1. AgNa2Sb (space group Cmcm), germanium dopant on an antimony site (GeSb), 25% Ge substitution: LDA (remark: doubtful) net spin magnetisation per cell 0.031 μB, highest spin moment of any atom 0.003 μB
2. SnHfS4 (space group Imma): r2SCAN unit cell dimension a 7.302 Å, length of lattice vector b 7.347 Å, lattice constant c 10.50 Å
3. WSiC2 (space group P63mc): MS2 near-Fermi-level density of states (DOS, window half-width ≈ 0.4 eV) 0.433 states/eV per atom
4. CoPdNi (space group P3m1): PBEsol bulk modulus K 217 GPa
5. GeBiSbSe4, magnesium dopant on an antimony site (MgSb) in a sheet, substituted fraction x = 1/4: LDA (remark: doubtful) net spin magnetisation per cell 0.258 μB, highest spin moment of any atom 0.020 μB
6. NbVO4 (space group Imm2): PBEsol unit cell dimension a 3.946 Å, length of lattice vector b 6.144 Å, lattice constant c 8.677 Å
7. Al2Ti(100) slab (space group Cmmm), 5.9 Å thick film: PBEsol work function φ 4.25 eV
8. PtTiSe2Te2 (space group Pm), nanosheet, 1 layer thick: r2SCAN+rVV10 computed E_gap 0.00 eV
9. AlLaGe, (110) surface slab, approximately 8 Å thick, with In on the outermost Al sites: r2SCAN work function φ 3.66 eV
10. PtSmSi3(100) slab (space group I4mm), 4.3 Å thick film: PBE average nearest-neighbour interatomic distance 2.576 Å, film thickness (nucleus to nucleus) 2.437 Å, minimum nearest-neighbour distance 2.427 Å
11. SnTiSe4 (space group P2/m): PBE+D3(BJ) ΔHf -0.68 eV atom⁻¹
12. cubic CdS(110) slab (space group F-43m), 10.5 Å thick film: PBE E_vac − E_VBM 5.97 eV; vs observed: CdS (phase not stated): ionisation energy = 6.7 eV (single crystal, (110) face, 1x1 surface)
13. SnPt3S6Se2 (space group P3m1), Cl substituting for Se (site 2 of 2), 1 in 6: LDA (remark: doubtful: it includes the strain energy of another functional's geometry) substitution energy 0.02 eV
14. Al3PAs2 (space group P3m1), neutral arsenic-on-phosphorus antisite (AsP), calculated in a cell of 24 atoms: PBEsol avg. 1NN radial relaxation around the defect (+ outward, − inward) 0.056 Å, greatest distance moved by any host atom 0.070 Å
15. GaSn (space group I-4m2): PBEsol near-Fermi-level density of states (DOS, window half-width ≈ 0.4 eV) 0.551 states/eV per atom
16. LuSi2 (space group P6/mmm), (11-20) surface, 4.1 Å film: PBEsol work function φ 4.55 eV
17. Ga2PAs (space group C2/m), (100) surface, 19.7 Å film: PBE+D3 E_vac − E_CBM 4.52 eV
18. Ni2InSn (space group Fm-3m), (110) surface, 6.7 Å film: vdW-DF-C09 specific surface energy 1.12 J/m2
19. Ba2Ca5 (space group C2/m), (100) surface, 6.6 Å film: PBEsol average nearest-neighbour interatomic distance 3.782 Å, film thickness (nucleus to nucleus) 5.210 Å, minimum nearest-neighbour distance 3.645 Å
20. InGaS2 (space group R3m), sheet, 4 layers: HSE06@PBE (remark: doubtful) E_vac − E_CBM 3.99 eV
21. orthorhombic CoP(001) slab, 5.5 Å thick film: MACE-MPA-0 (machine-learned potential) specific surface energy 1.52 J/m2
22. BaSi2 (space group P6/mmm), (11-20) surface, 4.1 Å film: PBEsol average nearest-neighbour interatomic distance 2.681 Å, film thickness (nucleus to nucleus) 2.461 Å, minimum nearest-neighbour distance 2.284 Å
23. WNbSe2Te2 (space group P3m1), neutral vacant tungsten site (VW), 24-site supercell, all Δμ = 0 relative to the elemental phases: LDA (remark: doubtful: it includes the strain energy of another functional's geometry) E_form 3.16 eV
24. Al3Ga3PtPd3La2 (space group P3m1): PBE (remark: doubtful: it includes the strain energy of another functional's geometry) enthalpy of mixing ΔH_mix from the P6/mmm end members La2Pd4Ga3Al3 and La2Pt4Ga3Al3 -3.401 meV atom⁻¹